According to DFT (r2SCAN), the point defect Pt(Ni) in monoclinic Co2NiSi6 [C2/m, no. 12] (sublattice concentration 1/4) has a density of states within about 0.4 eV of the Fermi energy of 0.213 states/eV per atom.

At the revTPSS level, tetragonal HfZrTiN3 [I4mm, no. 107] shows a density of states within about 0.4 eV of the Fermi energy of 0.355 states/eV per atom.

At the DFT-PBEsol level, monoclinic ordered Ta0.6Nb0.4C [C2/m, no. 12] shows a density of states within about 0.4 eV of the Fermi energy of 0.337 states/eV per atom.

At the DFT-PBEsol level, Ta2NbV3N6 [P31m] shows a density of states within about 0.4 eV of the Fermi energy of 0.532 states/eV per atom and a formation energy referenced to the P3m1 phases of NbVN2 and TaVN2 of -0.447 meV/atom.

According to rev-vdW-DF2, Zn substituting for Li in LiZrSiP [P4/nmm] (1 in 8) has a density of states within about 0.4 eV of the Fermi energy of 0.207 states/eV per atom.

According to revPBE, the point defect Ge(Si) in fluorite-type CoSi2 (x_Ge = 12.5%) (remark: doubtful: the k-mesh, or the interpolation on it, may be too coarse) has a density of states within about 0.4 eV of the Fermi energy of 0.342 states/eV per atom.

At the DFT-PBE level, Ta3TiC4 [Pmmm] (remark: doubtful) shows a density of states within about 0.4 eV of the Fermi energy of 0.330 states/eV per atom.

According to DFT (r2SCAN), an ultrathin sheet of TaMoSe3S has a density of states within about 0.4 eV of the Fermi energy of 0.419 states/eV per atom and an alloy formation energy referenced to the corresponding TaMoSe4 and TaMoS4 sheets of -10.67 meV/atom.

At the DFT (r2SCAN) level, orthorhombic ordered TiSe0.5S0.5 [Imm2, no. 44] shows a density of states within about 0.4 eV of the Fermi energy of 0.295 states/eV per atom.

According to DFT-PBEsol, rock-salt LaAs [Fm-3m] (remark: doubtful) has a density of states within about 0.4 eV of the Fermi energy of 0.138 states/eV per atom.

According to DFT-PBE, Bi substituting for Ge (next to 1 Ge and 3 Sn) in SnGeSi [P3m1] (1 in 8) (remark: doubtful) has a density of states within about 0.4 eV of the Fermi energy of 0.162 states/eV per atom.

At the DFT-PBE level, cubic TaNiSi [F-43m, no. 216] shows a density of states within about 0.4 eV of the Fermi energy of 0.673 states/eV per atom.